Simulation summary

Compound	Space group	Case	Theory	Remark	Result
P substituting for Si at the tetragonal WSi2(110)/Ti-terminated TiN(111) coincidence interface	-	solute coverage 1 atom per 0.71 nm², 4:9 coincidence cell, 0.2° rotation, TiN strained 1.2% and 0.4%	r2SCAN	not checked against measurements; an idealized interface, with no sites tried inside the TiN; the conductor would break within itself first	free-surface segregation energy from a substitutional site in bulk WSi2 (negative if bound) (solute on the TiN fracture surface) -1.48 eV
Cu	Fm-3m	(11 -1 1) surface, unreconstructed, vicinal to (100)	LDA on rescaled PBEsol geometries	not checked against measurements	surface energy 2.03 J/m2
aqueous half-reaction [Ru(H2PO4)(H2O)5]²⁺ + e⁻ ⇌ [Ru(H2PO4)(H2O)5]⁺	-	ligand, in any protonation state: phosphate	LC-ωPBE-D3(BJ)/SMD//B3LYP-D4 with no outer waters and a literature proton hydration energy	the same calculation in ωB97M-V/SMD missed its lab check; the method's mean absolute error on like measurements is 0.44 V	standard reduction potential vs SHE 0.45 V
Si(001)-(2×1) with first-layer atoms of Ge and all other surface sites capped by H	-	reaction SiHCl* → Si* + HCl(g) (elimination from an adsorbed fragment; the group's Cl leaves with one of its own H atoms) bridging neighbouring atoms of two dimers in one row (Ge and Ge), slab model with a 2.36 nm² lateral cell	transition-state theory on rev-vdW-DF2//r2SCAN+rVV10	not checked against measurements	log10 of the rate constant of crossing the barrier in s⁻¹ (400 °C) -4.3; log10 of the rate constant of crossing the barrier in s⁻¹ (600 °C) -0.1; log10 of the rate constant of crossing the barrier in s⁻¹ (800 °C) 2.6; log10 of the rate constant of crossing the barrier in s⁻¹ (1000 °C) 4.4
BH2Cl(a) → BHCl(a) + H(a) on the Co(0001) facet	-	-	rev-vdW-DF2	-	B-H distance in the transition state (breaking bond) 1.73 Å; magnitude of the transition state's imaginary frequency (rigid slab) 602 cm-1; net Bader charge on the adsorbate in the transition state -0.37 e; zero-point correction to the forward barrier -0.11 eV
wurtzite-type AlN with calcium substituted on 12.5% and silicon on 12.5% of the cation sites	-	unstressed, one Al36Ca6Si6N48 SQS, uniform polarity inversion across the flat-layer hexagonal state	r2SCAN+rVV10	not checked against measurements	switching barrier 273.7 meV per formula unit; energy of the reversed state relative to the start, with the dopants left in place -7.2 meV per formula unit; spontaneous polarization (half the charge switched along c) 129.8 μC/cm²
reaction MoH2Cp2* → MoHCp2* + H* on Mo(111)	-	-	RPBE//rev-vdW-DF2	this method puts whole depositions too far uphill	reaction energy (each species adsorbed separately) -1.60 eV
a free-standing (001) film of 4 cation layers cut from polar orthorhombic (Pca21) ZrO2	-	polar axis c, with 1 × (OH⁻ added on the positive face and H⁺ added on the negative face) per 27 Å² cell	r2SCAN+rVV10	not checked against measurements	mean bond length of O bound to 2 cations (at the polarization's negative face) 2.01 Å; mean Bader charge of O bound to 2 cations (at the polarization's negative face) -1.24 e; mean bond length of O bound to 3 cations (at the polarization's negative face) 2.17 Å; mean Bader charge of O bound to 3 cations (at the polarization's negative face) -1.35 e; mean bond length of OH bound to 2 cations (at the polarization's negative face) 2.19 Å; mean Bader charge of OH bound to 2 cations (at the polarization's negative face) -0.68 e
3C-SiC	F-43m	interstitial N, 3C polytype, charge 0, spin 1/2, about C2v symmetry, nucleus: N with 1 C at 1.38 Å and 2 Si at 1.70 Å, part of the defect, 1.38 Å from the atom with the most spin	r2SCAN on HSE06 geometries	-	quadrupole coupling eQVzz/h of ¹⁴N -4.31 MHz; net spin on the atom (in its Voronoi cell) 0.068 electrons
a-InGaO (In:Ga = 3:1)	-	In atom (neighbours O at 2.13, 2.14, 2.16 and 2.18 Å; H at 1.77 Å; nearest metal In at 3.18 Å; 1.77 Å from the defect) at interstitial H (charge -1; as H on metal; nearest metals In at 1.8 Å, In at 2.0 Å, Ga at 3.3 Å, Ga at 3.4 Å and Ga at 3.5 Å)	r2SCAN	such values missed their lab check, which had only other elements; a learned potential made the glass; usually not the lowest form at this charge; includes a lasting rearrangement of the glass	quadrupole coupling C_Q of ¹¹⁵In -247 MHz; field-gradient asymmetry η 0.20
glassy InGaZnO4	-	H atom (of a hydroxyl; nearest O at 0.995 and 1.73 Å; its O has Ga at 1.87 Å (which has 5 O), In at 2.09 Å (6 O)) at an O vacancy holding two H (charge +2; as one H on metal and a hydroxyl; the missing O was bonded to 2 In, 1 Ga and 1 Zn; nearest metals In at 2.0 Å, Zn at 2.1 Å, Ga at 2.3 Å, In at 2.8 Å and Zn at 3.2 Å)	HSE06 on r2SCAN geometries	such values missed their lab check, which had only other elements; a learned potential made the glass	quadrupole coupling C_Q of ²H 0.204 MHz; field-gradient asymmetry η 0.12
a 6-atom Sb cluster on a free monolayer of MoS2, with one top S in 16 missing	-	lowest form found, unreacted with the surface	HSE06+D3(BJ)//r2SCAN+rVV10	the same calculation in r2SCAN+rVV10 missed its lab check; each separated part has a vacancy of its own	binding energy per atom against isolated adatoms (positive if bound) -0.97 eV; energy to split into adsorbed clusters of 4 and 2 atoms 0.11 eV
CCHCHCHCO adsorbed on Rh(111) precovered with 7.9 O per nm²	-	1.01 nm² cell	rev-vdW-DF2	this method missed its lab check on clean surfaces; the layer rearranges into a higher form than its reference, and a lower one may exist; the search may have missed a lower arrangement of the layer	formation energy (against CH4(g), H2O(g) and H2(g)) 6.96 eV; change in adsorption energy from the clean surface (positive if weaker) 1.95 eV
Si(100)-(2×1), with one H on each dimer atom	-	etch step (*Ge)(*Si)(*SiH)SiH + F2(g) → (*Ge)(*SiH)SiHF + *SiF (F2 breaking the Si-Si back bond; Ge in place of one of the site's Si neighbours), 1.18 nm² cell	r2SCAN+rVV10	-	length of the new Si-F bond in the product (shorter of two) 1.60 Å; length of the new Si-F bond in the product (longer of two) 1.63 Å
monoclinic (P21/c) HfO2 with Te on 6.25% of the cation sites	-	stress-free, one quasi-random Hf30Te2O64 cell	PBEsol	not checked against measurements	energy relative to the polar Pca21 phase -61.4 meV per formula unit
polar orthorhombic (space group No. 29) HfO2 co-substituted with Al (6.25% of cation sites) and Y (6.25% of cation sites) plus compensating O-site vacancies (3.12% of O sites)	-	stress-free cell, one SQS of composition Hf28Al2Y2O62, uniform +P to -P reversal, polar ↔ spacer layers	r2SCAN+rVV10	the polar phase is strongly distorted	mean travel of the anions relative to the cations 0.365 Å; effective charge of an anion over its travel -1.97 e
single Zr atom on unsupported 1H-phase MoS2 monolayer with a Mo vacancy and three of the S atoms bonded to it also missing, cut from the upper face	-	at its adsorption site for approach from above	r2SCAN+rVV10	-	Bader charge of Zr 1.62 e; Hirshfeld moment of Zr 0.27 μB; net spin moment 2 μB; shortest Zr-S distance 2.46 Å; shortest Zr-Mo distance 3.15 Å
c-indium oxide	-	Ga_{In}, 6-fold O-coordinated In site, mean distance 2.18 Å, total magnetic moment 1 μB for q = +1 and 0 μB for q = 0	HSE06 + one-dimensional multiphonon theory	the host also self-traps holes; from an extrapolated curve; such values missed their lab check badly, and real capture can be far faster	direct multiphonon capture cross-section at 300 K (hole capture at charge 0) 5e-17 cm²; direct multiphonon capture cross-section at 150 K (hole capture at charge 0) 7.4e-18 cm²; direct multiphonon capture cross-section at 450 K (hole capture at charge 0) 1.2e-16 cm²; direct multiphonon capture coefficient at 300 K (hole capture at charge 0) 2.6e-10 cm³/s; activation energy of the capture cross-section near 300 K (hole capture at charge 0) 0.06 eV
gas-phase dissociative electron attachment e⁻ + CuCl(py) → Cu(py) + Cl⁻	-	py: pyridine	ωB97M-V//ωB97X-D3(BJ)	not checked against measurements	thermochemical threshold energy at 0 K 1.48 eV
amorphous oxide with a metal composition of In:Ga:Zn = 2:2:1	-	O atom (of a hydroxyl; neighbours In at 2.14 Å (which has 6 O), In at 2.15 Å (5 O); H at 0.963 Å; 0.96 Å from the defect) at interstitial H (charge -1; as a hydroxyl; nearest metals In at 2.6 Å, In at 2.6 Å, In at 2.8 Å, Zn at 3.1 Å and In at 3.2 Å)	r2SCAN ΔSCF	a learned potential made the glass; metals trap two of the electrons, and in HSE06 such forms are almost never as stable as charge +1; includes a lasting rearrangement of the glass; without the cell's charged background, about 0.2 eV higher per unit of positive charge	core-level O 1s binding-energy shift (relative to its element's mean in the defect-free film) 0.75 eV
wurtzite-type AlN with magnesium substituted on 16.7% and silicon on 16.7% of the cation sites	-	(0001)-oriented film at 0% biaxial strain, single Al32Mg8Si8N48 special quasirandom structure	r2SCAN	the same calculation in r2SCAN+rVV10 missed its lab check	optical permittivity perpendicular to c 4.22; optical permittivity along c 4.40
Te + Hg system (two neutral atoms in free space)	-	spin-polarized (unrestricted), lowest state found	scalar-relativistic MP2	unlike r2SCAN's	net number of unpaired spins (2.6 Å apart) 0.00
non-crystalline HfO2 with 6.7 surface OH groups per square nanometer	-	tetrakis(tert-butoxo)hafnium adsorbed on a full inhibitor layer of (dimethylamino)trimethylsilane (bound by SiMe3(NMe2) + H* → SiC3H9* + C2H7N; 2.5 per nm²), less one molecule per cell,, 1.19 nm² of surface per supercell	r2SCAN+rVV10	not checked against measurements; crowded by its periodic images; one patch of a glass that a learned potential made	molecular adsorption energy (negative if bound) -1.26 eV
interstitial H near the interface of nitrided SiO2 on 4H-SiC(11-20)	-	site in a-SiO2 at 3.8 Å from interface no. 2, bound to 1 N in the +1 state and to 1 Si in the -1 state	HSE06	one site in one model; one charge is only metastable; its depth differs with its charge; this method missed its lab check	transition level above valence band of 4H-SiC (+1/0) 4.01 eV; transition level below conduction band of 4H-SiC (+1/0) -0.87 eV; transition level above valence band of amorphous SiO2 (+1/0) 6.59 eV; transition level below conduction band of amorphous SiO2 (+1/0) 0.89 eV